Compound, Space group, System, Theory, Remark, Result
Bi₃Sn₃Cu₅Au, "P3m1, trigonal", -, HSE06 hybrid DFT, -, density of states within about 0.4 eV of the Fermi level 0.346 states/eV per atom
Ni₂PdPt₃Si₆, "Pmm2, orthorhombic", -, optB86b-vdW, -, density of states within about 0.4 eV of the Fermi level 0.274 states/eV per atom
Rh₂CrSe₄, "P-1, triclinic", -, EV93, -, density of states within about 0.4 eV of the Fermi level 0.412 states/eV per atom; largest spin moment on one atom 3.191 μB
Cu₆TiGeSe₈, "I-4m2, tetragonal", "substitutional I impurity at the Se site (next to 3 Cu and 1 Ti), 1/16 substitution", SOGGA, -, density of states within about 0.4 eV of the Fermi level 0.475 states/eV per atom
Ba2CaMg3, P4/mmm, "Zr substituting for Ca, 25% Zr", r2SCAN meta-GGA, -, density of states within about 0.4 eV of the Fermi level 0.925 states/eV per atom
RhMg₂, "P-62m, hexagonal", "substitutional In impurity at the Mg site (12-fold site), 1/18 substitution", HSE06 hybrid DFT, -, density of states within about 0.4 eV of the Fermi level 0.265 states/eV per atom
zircon-type CrLuO₄, -, "neutral vacancy on the Lu sublattice, cell size N_atoms = 36", HSE06 hybrid DFT, -, density of states within about 0.4 eV of the Fermi level 0.083 states/eV per atom; spin polarisation near the Fermi level 47.97 %; net spin moment of the cell 3 μB; largest spin moment on one atom 1.511 μB
Ti₇C₃N₄, "R-3m, rhombohedral", "substitutional Zr impurity at the Ti site (site 2 of 4), with 14.3% zirconium", v2-sregTM, -, density of states within about 0.4 eV of the Fermi level 0.323 states/eV per atom
Ti4SnC2Se, P-6m2, "neutral Se-on-Ti antisite (site 1 of 2), 32-atom cell", HSE06 hybrid DFT, -, density of states within about 0.4 eV of the Fermi level 0.368 states/eV per atom
VHf₃CN₃, "Amm2, orthorhombic", "neutral vanadium-on-Hf antisite defect (next to 1 C and 5 N), cell size N_atoms = 32", DFT (PBEsol), -, density of states within about 0.4 eV of the Fermi level 0.376 states/eV per atom; spin polarisation near the Fermi level 1.85 %; net spin moment of the cell 1.309 μB; largest spin moment on one atom 0.493 μB
Pt₄SSe₆Te, "P1, triclinic", "substitutional N impurity at the S site, 1/4 substitution", HSE12, -, density of states within about 0.4 eV of the Fermi level 0.080 states/eV per atom
Cu₃AgSr₂P₄, "P-4m2, tetragonal", "neutral vacancy on the Cu sublattice (5-fold site), cell size N_atoms = 30", TASK, -, density of states within about 0.4 eV of the Fermi level 0.351 states/eV per atom
Ta₃TiMg₃N₈, "R-3m, rhombohedral", "neutral vacancy on the N sublattice (6-fold site), cell size N_atoms = 30", OFR2, -, density of states within about 0.4 eV of the Fermi level 0.203 states/eV per atom
Zn₃AgAu₄Ba₂, "C222, orthorhombic", "substitutional Al impurity at the Zn site (4-fold site), 1/9 substitution", SOGGA, -, density of states within about 0.4 eV of the Fermi level 0.434 states/eV per atom
Zn8InGa3Mg4, P-1, -, HISS, -, density of states within about 0.4 eV of the Fermi level 0.282 states/eV per atom; energy of mixing from Zn2GaMg and Zn2InMg in the C2/m structure 6.094 meV/atom
MnCo2Al, Fm-3m, "Ru substituting for Co, 1 in 16", DFT (PBEsol), -, density of states within about 0.4 eV of the Fermi level 0.697 states/eV per atom; spin polarisation near the Fermi level 67.99 %; net spin moment of the cell 31.11 μB; largest spin moment on one atom 2.610 μB
Zn₇V, "Fm-3m, cubic", -, r2SCAN meta-GGA, "doubtful: a missing or small moment may come from starting with too little spin, or none", density of states within about 0.4 eV of the Fermi level 0.363 states/eV per atom
Al₂Ga₄Ag₂Mg₃, "P-3m1, trigonal", "neutral vacancy on the Mg sublattice (13-fold site), cell size N_atoms = 44", r²SCAN+rVV10, -, density of states within about 0.4 eV of the Fermi level 0.272 states/eV per atom
Au₆Pd₅, "C2/m, monoclinic", "substitutional Pt impurity at the Pd site (next to 6 Au and 6 Pd), 1/15 substitution", optPBE-vdW, -, density of states within about 0.4 eV of the Fermi level 0.782 states/eV per atom
Zn₄Pt₄Sr₃, "I-42m, tetragonal", "neutral Pt interstitial, cell size N_atoms = 33", DFT (PBEsol), -, density of states within about 0.4 eV of the Fermi level 0.342 states/eV per atom
Rh₇Yb₄Sb₆, "Im-3m, cubic", -, r²SCAN+rVV10, -, density of states within about 0.4 eV of the Fermi level 3.658 states/eV per atom
GaCr₄W, "F-43m, cubic", "substitutional Pb impurity at the Ga site, 1/4 substitution", MS2, -, density of states within about 0.4 eV of the Fermi level 0.676 states/eV per atom
Pb₃Zr₅P, "P6₃/mcm, hexagonal", -, HSE06 hybrid DFT, -, density of states within about 0.4 eV of the Fermi level 0.425 states/eV per atom
In₃NSb₂, "I-4m2, tetragonal", "neutral vacancy on the N sublattice, cell size N_atoms = 30", r2SCAN meta-GGA, -, density of states within about 0.4 eV of the Fermi level 0.271 states/eV per atom
SnCuO₂, "P4mm, tetragonal", -, rev-vdW-DF2, -, density of states within about 0.4 eV of the Fermi level 0.519 states/eV per atom
Co2B, I4/mcm, "Au substituting for Co, 1 in 16", r2SCAN meta-GGA, -, density of states within about 0.4 eV of the Fermi level 0.669 states/eV per atom; spin polarisation near the Fermi level -61.26 %; net spin moment of the cell 19.8 μB; largest spin moment on one atom 1.586 μB
VTiZr₂N₄, "R3m, rhombohedral", "substitutional Fe impurity at the vanadium site, 1/4 substitution", r²SCAN+rVV10, "doubtful: the cells may be in different spin or electronic states, so their differences needn't come from the stated change", density of states within about 0.4 eV of the Fermi level 0.393 states/eV per atom
tetragonal AlPt₃, "P4/mbm, tetragonal", "substitutional Sc impurity at the Al site, 1/8 substitution", vdW-DF-C09, -, density of states within about 0.4 eV of the Fermi level 0.587 states/eV per atom
Al₃Cu₂Pt₃, "P4mm, tetragonal", "neutral Pt-on-Al antisite defect (next to 6 Al, 4 Cu and 2 Pt), cell size N_atoms = 32", optB88-vdW, -, density of states within about 0.4 eV of the Fermi level 0.374 states/eV per atom
HfTi3Pd2, P4mm, "neutral Hf-on-Ti antisite (site 1 of 3), 24-atom cell", MS-B86bl, -, density of states within about 0.4 eV of the Fermi level 0.700 states/eV per atom
Sr2MgPd4Sb3, P-4m2, "Bi substituting for Sb (5-fold site), 6.67% Bi", r²SCAN+SOC, -, density of states within about 0.4 eV of the Fermi level 0.411 states/eV per atom
CuNi₃Pt₂, "P4/mmm, tetragonal", -, r2SCAN meta-GGA, -, density of states within about 0.4 eV of the Fermi level 1.043 states/eV per atom; spin polarisation near the Fermi level -58.24 %; largest spin moment on one atom 0.949 μB